* o-hafnium oxide [No. 29], vanadium at an interstitial site, in the lowest-energy configuration along its migration path: HSE06 hybrid DFT (remark: depends on the cell's size; the supercell may bias an open shell's anisotropy; not checked against measurements) lowest principal value of the elastic dipole tensor for q = +2, EF = E_VBM (positive = expansive) 17.7 eV, intermediate principal value of the force dipole tensor (elastic dipole, positive for dilation of the crystal) in the +2 charge state, EF at the valence band top 21.2 eV, largest elastic dipole eigenvalue at charge +2, Fermi energy at the valence-band maximum (positive if the lattice expands) 37.9 eV